Computed values

Mo(110) (one adatom), added Mo atom (originally bonded to 4 Mo) carrying 3 HCOO, cell area 1.75 nm² by r2SCAN+rVV10 (remark: a state may be metastable) → number of remaining Mo–surface bonds 4